DFT results

Calculations on In$_{6}$As$_{3}$Sb$_{2}$P (P31m, #157) with PBE+D3 yield an E$_{mix}$ (ref. In$_{2}$AsSb and In$_{2}$AsP, both P3m1) of -5.496 meV/atom.

With PBE, we obtain for rock-salt yttrium nitride (remark: doubtful: the gap is so narrow that the bands may be inverted) a direction-averaged hole mass m$_{h}$ (harmonic mean) of 0.376 mₑ.

With PBEsol, we obtain for tantalum phosphide(110) surface (I4$_{1}$md, #109) (d$_{slab}$ = 4.7 Å) an electron work function of 4.67 eV.

With r2SCAN, we obtain for a neutral vacant zirconium site (site 1 of 3) in Hf$_{2}$Zr$_{3}$CN$_{4}$ (Cm, #8) (30-site supercell, all Δμ = 0 relative to the elemental phases) a defect formation energy of 5.20 eV.

Calculations on niobium carbide(11$\bar{2}$0) surface (P6$_{3}$/mmc, #194) (d$_{slab}$ = 4.7 Å) with PBE (remark: doubtful: it includes the strain energy of another functional's geometry) yield a surface energy σ of 3.11 J/m^2. Experimentally, NbC (Fm-3m) has a mean surface energy of 2.35 J/m².

With r2SCAN, we obtain for ZnSnSb2 (I-42d) a mean atomic volume of 31.6 A^3/atom.

Calculations on Zn substituting for In (site 2 of 3) in In3Ga5N8 (P3m1) (16.7% Zn) with LDA (remark: doubtful: a missing or small moment may come from starting with too little spin, or none) yield a net spin magnetisation per cell of 0.000 μB and a largest local spin magnetic moment μ$_{spin}$ of 0.000 μB.

With PBE, we obtain for the (10-10) surface of Ag2In3 (P-3m1) (8.3 Å film) a calculated VBM–CBM gap of 0.00 eV.